r²SCAN with HSE06 band edges run on rhombohedral BaTiO₃, interstitial H atom (remark: a lower state may be missing; a further charge may be stable; not checked against measurements) finished: highest stable charge state = 1 e, lower end of the stable charge-state range = 0.00 e
hybrid DFT (HSE06) run on ordered Ge₀.₂₅Si₀.₇₅ (space group P4̄m2, no. 115), Rh atom occupying a Ge lattice site, alloy with ordered site occupancies (remark: this method missed its lab check) finished: highest stable charge state = 1 e, lower end of the stable charge-state range = -1 e